* AgRu₂ (space group I4/mcm, tetragonal): r2SCAN+SOC formation energy 0.96 eV/atom
* Ta₄Ge₃P (space group C2, monoclinic): DFT-PBEsol formation energy -0.31 eV/atom
* Mg2SeTe (space group P3m1): WC formation energy -1.03 eV/atom
* InAlTe₂ (space group Cm, monoclinic): DFT (LDA) formation energy -0.31 eV/atom
* RhSn₂ (space group I4/mcm, tetragonal): RPA@r2SCAN (remark: doubtful: it includes the strain energy of another functional's geometry) formation energy -0.45 eV/atom
* CdHfN₂ (space group I4̄2d, tetragonal): MACE-MPA-0+D3(BJ) (machine-learned potential) formation energy -0.86 eV/atom
* NaLiHg₂I₆ (space group Cm, monoclinic): PET-OMat-S (machine-learned potential) formation energy -0.78 eV/atom
* Cd₂ZnS₃ (space group P6₃mc, hexagonal): DFT (LDA) formation energy -0.73 eV/atom
* Na₃Sr₃AsSb₂ (space group P6̄2m, hexagonal): rVV10 formation energy -0.87 eV/atom
* In5Ga2As3Sb4 (space group R3m): DFT-PBEsol formation energy -0.10 eV/atom
* Zr₂TaSi₂ (space group P4/mbm, tetragonal): PET-OMat-S (machine-learned potential) formation energy -0.84 eV/atom
* Pb₇Se₄Te₃ (space group R3m, rhombohedral): DFT (LDA) (remark: doubtful: it includes the strain energy of another functional's geometry) formation energy -0.41 eV/atom